Calculated properties

[transition-state theory on optB88-vdW//r2SCAN+rVV10] clean W(110) surface, reaction CH3O3S* → CH3O2S* + O* at a full inhibitor layer of methanesulfonic acid (bound by MeSO3H → CH3SO3* + ½ H2; 6.1 per nm²), 1.48 nm² supercell (remark: r2SCAN+rVV10 missed its lab check on layers' densities and losses; the products may lie far above their lowest places): log10 of the reverse rate constant in s⁻¹ (250 °C) = -6.4
[DFT (PBEsol)] AuBiLi2 [F-43m, cubic], cell and coordinates from the r²SCAN meta-GGA (remark: the lattice has imaginary phonons at 295 K in one or more functionals): product ρλ of resistivity and mean free path (constant mean free path) = 34.1 ×10⁻¹⁶ Ω m²
[DFT (r2SCAN)] Al adatom on a CsCl-type NiAl(211) surface terminated by both Al and Ni atoms, ideal bulk-truncated surface (remark: not checked against measurements): Vineyard attempt frequency (along [01-1]) = 17 THz, magnitude of the saddle's imaginary frequency (along [01-1]) = 1.3 THz
[DFT (LDA)] Ga0.75Sc0.25N (wurtzite), B content 12.5% of cation sites, zero pressure, one Ga30Sc12B6N48 SQS, single-domain state (remark: not checked against measurements): piezoelectric constant e33 = 2.23 C/m², piezoelectric constant e31 = -0.48 C/m², piezoelectric constant e15 = -0.20 C/m², piezoelectric constant e31,f of a clamped film = -1.60 C/m²